Simulation summary

With r²SCAN, we obtain for Hf<sub>8</sub>Fe<sub>2</sub>Pt (space group C2/m, No. 12) a heat of formation of -0.16 eV atom⁻¹. Calculations on Pt9Al2Sn (space group P4/mmm) with r²SCAN yield a heat of formation of -0.62 eV atom⁻¹.